DFT results

1. C16H15FN4O (space group No. 2): r2SCAN + spin-orbit coupling r2SCAN Eg w/ SOC 2.77 eV